Calculated properties

sulphur trioxide (SO3) (#14) by HSE06+D3(BJ) -> computed smallest direct gap 7.851 eV
ZnCdMgSe3 (#8) by HSE -> computed smallest direct gap 2.346 eV, hole mass (harmonic mean over directions) 0.414 m_e